r2SCAN predicts that Co2 Cu1 Ni2 Pt1 Si6 (space group Pm) ((1,1) superlattice) has a mean distance from Pt to its 10 nearest neighbours of 2.591 Å and a mean distance from Cu to its 10 nearest neighbours of 2.568 Å.